Computed values

According to r²SCAN, a Ga atom (bonded to 4 O at 1.81 to 1.89 Å) in amorphous InGaZnO4 of low density (5.53 g/cm³) (defect-free, quenched sample 5) (remark: such values missed their lab check; a learned potential made the glass) has a ⁷¹Ga quadrupole coupling constant (C_Q) of -15.3 MHz and an EFG asymmetry parameter η of 0.72.